DFT results

We ran HLE17 on half-Heusler TiRhSb and found that its hole effective mass (harmonic mean over directions) is 0.804 m₀.
We ran GGA-PBEsol on Li2TeSeO6F2 (space group Cm) (remark: doubtful) and found that its hole effective mass (harmonic mean over directions) is 6.312 m₀.
When sodium zinc gallium oxide (NaZn2GaO4) (space group I-42m) is calculated with PBEsol+U, the hole effective mass (harmonic mean over directions) is 0.694 m₀, the modulus of rigidity (Hill average) is 35.49 GPa, the VRH Young's modulus is 96.54 GPa, the c11 is 162.9 GPa, the c12 is 99.42 GPa and the c13 is 106.1 GPa.
We ran r²SCAN on Be2CdZnSe2S2 (space group C2) and found that its hole effective mass (harmonic mean over directions) is 0.413 m₀.
We ran optB88-vdW on Al2CS (space group I-42d) (remark: doubtful) and found that its hole effective mass (harmonic mean over directions) is 0.507 m₀.
When BaB2GeO6 (space group R-3) is calculated with LDA (remark: doubtful), the hole effective mass (harmonic mean over directions) is 2.277 m₀.
We ran TASK on magnesium mercury oxide (MgHgO2) (space group R-3m) and found that its hole effective mass (harmonic mean over directions) is 1.315 m₀.
We ran r²SCAN on SrGeN2O8 (space group C2/m) (remark: doubtful) and found that its hole effective mass (harmonic mean over directions) is 1.634 m₀.
When Cd3Zn2Se2Te3 (space group R3m) is calculated with LMBJ, the hole effective mass (harmonic mean over directions) is 0.429 m₀.
When InGa3Te2S2 (space group P3m1) is calculated with r²SCAN, the hole effective mass (harmonic mean over directions) is 0.288 m₀.
We ran LDA on Sr2PCl (space group R-3m) and found that its hole effective mass (harmonic mean over directions) is 0.652 m₀.
We ran r²SCAN on Pb4Hg2Se4TeS (space group Cm) (remark: doubtful: the gap is so narrow that the bands may be inverted) and found that its hole effective mass (harmonic mean over directions) is 0.369 m₀.